DFT results

Sc$_2$HfIr$_3$ [P2/m, #10] by r²SCAN+SOC -> average DOS within approximately ±0.4 eV of the Fermi level 0.369 states/eV per atom
Ba$_2$Au$_2$Sn [Immm, #71], (100) biaxial strain, ε = +1.5% by DFT-HSE06 (remark: without LO-TO splitting) -> ω$_{max}$(Γ) 99 cm⁻¹
Sc$_2$ZnAl [Pmma, #51] by DFT-r2SCAN -> average DOS within approximately ±0.2 eV of the Fermi level 0.622 states/eV per atom
ScInN2 [Pmm2] by DFT (LDA) (remark: doubtful) -> direction-averaged hole mass m$_h$ (harmonic mean) 0.763 m_e
Tl$_3$Ga$_3$SeS$_2$Te$_3$ [P1, #1], at 1 GPa by PET-OMAD-S+D3(BJ) (machine-learned potential) -> volume 23 Å³/atom
Mo$_2$RuIr$_5$Al$_4$ [I4/mmm, #139] by DFT-PBEsol -> average DOS within approximately ±0.4 eV of the Fermi level 0.320 states/eV per atom, VRH shear modulus G 156.2 GPa, Hill Young's modulus E$_H$ 393.2 GPa, frequency of the highest optical mode at Γ in the computed cell 382.9 cm⁻¹, Hill-averaged Poisson ratio 0.259, v$_L$ (polycrystal) 5.904 km s⁻¹
Ir2NiSi6 [P-3m1] by DFT-PBEsol -> intrinsic resistivity at 300 K 19 μΩ-cm
Hg$_2$SiS$_4$ [I$\bar{4}$, #82] by PBEsol+D3(BJ) -> direction-averaged hole mass m$_h$ (harmonic mean) 0.941 m_e
ordered Ba$_{0.25}$Sr$_{0.75}$HfO$_3$ [P4/mmm, #123] by DFT-HSE06 -> calculated band-gap energy 5.3 eV
HfZrCSe [R3m, #160] by HSEsol+SOC -> average DOS within approximately ±0.2 eV of the Fermi level 0.076 states/eV per atom
ordered Mo$_{0.25}$W$_{0.75}$Te$_2$ [P$\bar{6}$m2, #187] by DFT-HSE06 -> calculated band-gap energy 1.4 eV
BeCd$_3$Te$_4$ [I$\bar{4}$2m, #121] by GW (G0W0 from HSE06) -> calculated band-gap energy 2.4 eV